Task: estimate the r²SCAN result for Zr$_6$O$_2$N (space group P-31m).
Answer: compression modulus 173 GPa

Task: estimate the r²SCAN result for barium palladium germanide (Ba$_2$PdGe$_3$) (space group Fmmm).
Answer: compression modulus 55 GPa